DFT results

| Crystal | Space group | Method | Result |
|---|---|---|---|
| Mn3Ni9Ga4 | P4/mmm | DFT (r2SCAN) | degree of elongation of the equilibrium particle shape 1; flatness of the Wulff construction 1.03; average surface energy γ_avg of the Wulff particle 1.81 J m-2; energy of formation of a 5 nm nanocrystal -0.181 eV atom⁻¹; equilibrium crystal shape (ECS) sphericity Ψ 0.92 |
| Sc6FeTe2 | P-62m | DFT (r2SCAN) | degree of elongation of the equilibrium particle shape 1.461; flatness of the Wulff construction 1; Wulff area ratio A_{hkl}/A_total for the dominant form 62 %; average surface energy γ_avg of the Wulff particle 0.93 J m-2; energy of formation of a 5 nm nanocrystal -0.485 eV atom⁻¹; equilibrium crystal shape (ECS) sphericity Ψ 0.91 |